Calculated properties

crystal & space group & case & method & result \\
\hline
trigonal Pt$_3$NbS$_3$Se$_5$ & P3m1, no. 156 & +2.25% uniaxial strain along [0001], other dimensions held & r2SCAN+D3(BJ) & N(E) within ~0.4 eV of E$_F$ 0.293 states/eV per atom; total energy per atom referenced to zero strain 0.862 meV atom⁻¹; applied uniaxial stress (σ > 0 for tension) 0.610 GPa \\
monoclinic Ir$_7$CoRu$_4$ & C2, no. 5 & -2.4% uniaxial strain along [010] & r2SCAN+rVV10+SOC & N(E) within ~0.4 eV of E$_F$ 0.937 states/eV per atom \\